Computed values

Formula; System; Theory; Remark; Result
dried amorphous SiO2, with strained, exposed Si and 1.4 free OH per nm²; "reaction Hf(NMe2)4 → HfC4H12N2* + C2H6N* + C2H6N* (Hf(NMe2)4 = tetrakis(dimethylamido)hafnium) at a full inhibitor layer of butanethiol (bound by BuSH → C4H9S* + H*; 0.7 per nm²), 1.45 nm² cell"; r2SCAN+rVV10; "not checked against measurements; an unconfirmed saddle; one patch of a glass that a learned potential made; the slab has a lower form"; "transition-state energy relative to the separated reactants -1.22 eV; barrier height measured from the adsorbed state 0.93 eV"
bare Ru(0001); "reaction Hf(NEtMe)4 → C12H31HfN4* + H* (by C-H scission; Hf(NEtMe)4 = tetrakis(ethylmethylamido)hafnium) at a full inhibitor layer of ethanol (bound by EtOH → C2H5O* + ½ H2; 5.7 per nm²), 1.57 nm² cell"; rev-vdW-DF2//r2SCAN+rVV10; "not checked against measurements; an unconfirmed saddle; the inhibitors move aside, over an unknown barrier"; "transition-state energy relative to the separated reactants 1.31 eV; barrier height measured from the adsorbed state 1.91 eV; change in transition-state energy on inhibition, inhibited minus uninhibited, most favourable site on each surface 4.01 eV"